| Formula | Symmetry | Method | Result |
|---|---|---|---|
| Ca₃ZnGa₃Ge₂ | P-62m, No. 189 | r²SCAN | computed band gap 0.0 eV |
| Ir₆ZnGa₅ | Cmmm, No. 65 | r²SCAN | bulk resistivity times mean free path along the axis where the product is largest 21.4 ×10⁻¹⁶ Ω m² |
| Sr₂Cu₂SbAs | P-6m2, No. 187 | r²SCAN | shear modulus μ 39.8 GPa; E 97.1 GPa; Poisson's ratio (μ) 0.22; mass per unit volume 5.69 g/cm³; bulk modulus (K) 55.9 GPa; universal anisotropy factor AU 0.28 |
| SrCa₁₁ | P4/mmm, No. 123 | r²SCAN | incompressibility 17 GPa |
| Tl2Mn2SnS6 | C2/m | r²SCAN | average Bader charge of Tl 0.63 e; average Bader charge of Mn 1.35 e; average Bader charge of Sn 1.69 e; average Bader charge of S -0.94 e |
| Gd₂Ta₂O₇Cl₂ | C2/m, No. 12 | r²SCAN | electric field gradient (EFG) Vzz at gadolinium nuclei 3.27 ×10²¹ V/m²; electric field gradient asymmetry η at the gadolinium nucleus 0.40; magnitude of e²qQ/h at the Gd site 101 MHz; highest zero-field quadrupole resonance frequency of the Gd nuclei 51.6 MHz; electric field gradient (EFG) Vzz at tantalum nuclei 13.8 ×10²¹ V/m²; electric field gradient asymmetry η at the tantalum nucleus 0.01 |
| CaLaPdSi₃ | Fmmm, No. 69 | r²SCAN | ε′(633 nm) 9.7; absorptive part ε2 of the complex permittivity for 633 nm light 18 |
| Rb₂SnCl₂F₂ | I4/mmm, No. 139 | r2SCAN+rVV10 | computed band gap 2.6 eV |
| Y₃Ag₂Ga₉ | Immm, No. 71 | r²SCAN | volume-specific absorption cross-section σ_abs/V of a small sphere in H₂O (400–700 nm) 11 μm²/μm³; volume-specific absorption cross-section σ_abs/V of a small sphere in H₂O (700–1350 nm) 4.7 μm²/μm³ |
| C6H8N10O10 | P-1 | r2SCAN+rVV10 | electron effective mass m* 7.60 mₑ |
| Sc₂PTe | R3m, No. 160 | r²SCAN | formation energy -1.5 eV/atom |
| LaNiAs | P-6m2 | r²SCAN | shear modulus μ 44.3 GPa; E 116 GPa; Poisson's ratio (μ) 0.31; mass per unit volume 7.34 g/cm³; bulk modulus (K) 101 GPa; universal anisotropy factor AU 0.07 |